Computed values

(100)-oriented orthorhombic Na$_2$Zn$_2$Si$_2$O$_7$ surface (No. 40)
functional: DFT-r2SCAN
surface energy: 0.71 J m-2

(150)-oriented orthorhombic Ti$_2$ZnN surface (No. 63)
functional: DFT-r2SCAN
surface energy: 1.78 J m-2

CaMnSi2O6 (C2/c), (11-1) surface
functional: DFT-r2SCAN
surface energy: 1.04 J m-2

TaNbTc2 (Fm-3m), (100) surface
functional: DFT-r2SCAN
surface energy: 3.23 J m-2

(010)-oriented monoclinic HfSnO$_4$ surface (No. 13)
functional: DFT-r2SCAN
surface energy: 1.47 J m-2

(10$\bar{1}$)-oriented monoclinic Ti$_4$Ta$_2$C$_5$ surface (No. 12)
functional: DFT-r2SCAN
surface energy: 2.13 J m-2

(11$\bar{2}$0)-oriented Chevrel phase CeMo$_6$S$_8$ surface
functional: r2SCAN+rVV10
surface energy: 0.85 J m-2

Cs2ZrF6 (P-3m1), (0001) surface
functional: DFT-r2SCAN
surface energy: 0.16 J m-2